a collision-limit estimate on ωB97M(2)//PBE0-D3(BJ) predicts that the gas-phase reaction InCl2(NMe2) → InCl(NMe2) + Cl (remark: not checked against measurements) has a maximum possible log10 k∞ at 200 °C, k∞ in s⁻¹ of -22.7, a maximum possible log10 k∞ at 300 °C, k∞ in s⁻¹ of -15.5 and a maximum possible log10 k∞ at 400 °C, k∞ in s⁻¹ of -10.5. a collision-limit estimate on ωB97M-V//PBE0-D3(BJ) gives the gas-phase reaction [La(NHMe)3]2 → 2 La(NHMe)3 (remark: not checked against measurements) a maximum possible log10 k∞ at 200 °C, k∞ in s⁻¹ of -4.2, a maximum possible log10 k∞ at 300 °C, k∞ in s⁻¹ of -0.3 and a maximum possible log10 k∞ at 400 °C, k∞ in s⁻¹ of 2.5. a collision-limit estimate on PBE0-D3(BJ) gives the gas-phase reaction Fe(hfac)3 → Fe(hfac)2 + hfac (hfac: hexafluoroacetylacetonato) (remark: not checked against measurements; a ground state's spin is unsure) a maximum possible log10 k∞ at 200 °C, k∞ in s⁻¹ of -3.0, a maximum possible log10 k∞ at 300 °C, k∞ in s⁻¹ of 1.2 and a maximum possible log10 k∞ at 400 °C, k∞ in s⁻¹ of 4.2. a collision-limit estimate on ωB97M-V//PBE0-D3(BJ) predicts that the gas-phase reaction SiH3(Me-amd) → SiH2(Me-amd) + H (Me-amd: N,N'-dimethylacetamidinato) (remark: not checked against measurements) has a maximum possible log10 k∞ at 200 °C, k∞ in s⁻¹ of -25.4, a maximum possible log10 k∞ at 300 °C, k∞ in s⁻¹ of -17.9 and a maximum possible log10 k∞ at 400 °C, k∞ in s⁻¹ of -12.7.